First-principles data

Within r2SCAN+rVV10, Ge dangling-bond defect of the Ge_2O≡Ge type near the interface of HfO2 on Ge(001) (0.4 Å into the Ge from interface 2, the lower (001) face of Ge against HfO2, total charge 0, reaction: among the atoms of Ge-H + HF, a step that breaks Ge-H, O-Hf, Hf-O, O-H and Hf-F and forms Ge-F, Hf-O and H-H) (remark: one path at one site in one model; an end point may not be fully relaxed; may include a change elsewhere in the stack; not checked against measurements) is found to have an energy of the final state relative to the neutral passivated site alone and HF in the gas of -0.22 eV.
Within DFT (r2SCAN), a Ga dangling bond (backed by three N) near the interface of SiO2 on the polar faces of Al0.25Ga0.75N (0.6 Å into the Al0.25Ga0.75N from interface 1, the metal face, (0001), of Al0.25Ga0.75N against SiO2, total charge 0, reaction: among the atoms of Ga-H + HF, a step that breaks Ga-H and F-H and forms Al-F and H-H) (remark: one path at one site in one model; an end point may not be fully relaxed; not checked against measurements) is found to have an energy of the final state relative to the neutral passivated site alone and HF in the gas of -1.28 eV.